Computed values

We ran r2SCAN+rVV10 on CsAgZrTe₃ (space group Cmcm, #63) and found that its B0 is 29 GPa.